Calculated properties

formula, symmetry, functional, result
tetragonal MgTa₂Pt₉, P4/mmm, DFT-r2SCAN, λ_dip (reflectance) 720 nm; reflectance at the dip minimum 55 %
Ca2AgZn6, Fm-3m, DFT-r2SCAN, n(Ag 4d) per atom summed over filled states 9.9; mean energy of the filled silver 4d states measured from the Fermi level -5.27 eV; n(Zn 3d) per atom summed over filled states 10; mean energy of the filled zinc 3d states measured from the Fermi level -7.48 eV
orthorhombic Zr₃CN₂, Immm, DFT-r2SCAN, CIELAB lightness 75; CIELAB a* 16; CIELAB b* 53; CIELAB chroma 55
orthorhombic La₃Al₃Ge₂, Cmcm, DFT-r2SCAN, cell volume per atom 26 Å3/atom